Simulation summary

1. La3Ni2Si3 (space group Cmcm, #63), (001) surface, 7.6 Å thick film: r²SCAN+rVV10 γ_surf 1.5 J/m^2
2. silver tricyanomethanide (space group Ima2, #46), substitutional chlorine on the nitrogen site (site 2 of 2), substitution level 1/12: HSE06+D3 mean dopant–nearest-neighbour distance 1.713 Å, relative change in volume per atom 1.799 %
3. tribarium tungstate (space group C2/m, #12), substitutional selenium on the oxygen site (3-fold site), substitution level 1/24: PBEsol substitutional energy 2.7 eV
4. AlMnPtTi (space group F-43m, #216), (110) surface, 8.5 Å thick film: HSE06 (remark: doubtful) net spin moment 0.5 μB/atom
5. N3Ta2V (space group P-6m2, #187), neutral missing vanadium atom, relative to the pure elements, supercell of 24 atoms: PBEsol E_form 4.5 eV
6. FrI4Tl3 (space group Cmmm, #65), neutral missing thallium atom (site 2 of 2), relative to the pure elements, supercell of 32 atoms: r2SCAN E_form 2.1 eV
7. Ca2Al3 (space group Fdd2), (100) surface, 12.7 Å film: PBEsol average DOS within approximately ±0.2 eV of the Fermi level 0.686 states/eV per atom
8. F6LiRbSn (space group P312, #149): HSE06 calculated bandgap energy 8.0 eV
9. In (space group P4132), (001) surface, 6.0 Å film: HSE06 calculated bandgap energy 0.0 eV; vs expt.: bulk In (I4/mmm): band gap = 0 eV (a metal, no gap)
10. AlNbO4 (space group P21212), (010) surface, 4.9 Å film: GW (G0W0@r²SCAN) calculated smallest valence-to-conduction band gap at the same k-point 5.621 eV
11. AgGa6 (space group P4/mmm, #123), substitutional tin on the gallium site (12-fold site), substitution level 1/24: LDA average DOS within approximately ±0.4 eV of the Fermi level 0.361 states/eV per atom
12. Co2Y3 (space group P-3m1, #164), (10-10) surface, 11.9 Å thick film: HSE06 E_vac − EF 3.2 eV
13. LiO6RuSc2 (space group P21/c, #14), substitutional calcium on the scandium site, substitution level 1/8: PBEsol+DMFT (remark: not the ground state) largest lasting magnetic moment of any d shell in the paramagnetic regime 2.166 μ_B, largest unscreened (instantaneous) d-shell local moment 2.542 μ_B
14. Mn3O6Re (space group P21/c, #14), (010) surface, 7.8 Å thick film: r²SCAN+rVV10 (remark: not the ground state; doubtful: the result may have an error that comes from the set-up or the analysis) highest spin moment of any atom 4.220 μ_B
15. GeNiV (space group P21/m, #11), (001) surface, 13.4 Å thick film: r2SCAN γ_surf 2.6 J/m^2
16. CdZn3STe3 (space group Pm), neutral Zn vacancy (site 3 of 3), 32-atom cell: PBEsol calculated max. energy gap near EF 0.925 eV, calculated occupied-unoccupied gap 0.000 eV
17. B3Ir (space group P63/mmc, #194): HSE06 average DOS within approximately ±0.2 eV of the Fermi level 0.316 states/eV per atom
18. PtS6V2 (space group C2/m, #12): rVV10 average DOS within approximately ±0.2 eV of the Fermi level 0.202 states/eV per atom, G_Hill 24.07 GPa, Hill Young's modulus EH 62.09 GPa, Poisson's ratio from the Hill-averaged bulk and shear moduli 0.290
19. FeGa2Mn2Ni2Ru (space group P-4m2, #115): PBEsol net spin moment 1.0 μB/atom
20. CSc6Si2 (space group Fm-3m, #225), (111) surface, 10.0 Å thick film: PBEsol E_vac − EF 3.7 eV
21. In2Ir2Sr (space group I4/mmm, #139), substitutional cadmium on the indium site, substitution level 1/10: HSE06 substitutional energy 0.6 eV
22. As2Mg2Y (space group P-3m1, #164), (11-20) surface, 10.7 Å thick film: optB88-vdW (remark: doubtful: it includes the strain energy of another functional's geometry) γ_surf 0.9 J/m^2
23. Ca2Pd9Zr (space group P4/mmm, #123), neutral zirconium-on-calcium antisite, relative to the pure elements, supercell of 24 atoms: LDA (remark: doubtful: it includes the strain energy of another functional's geometry) E_form -1.4 eV
24. Al8NiY2 (space group P4/mmm, #123): LDA average DOS within approximately ±0.4 eV of the Fermi level 0.321 states/eV per atom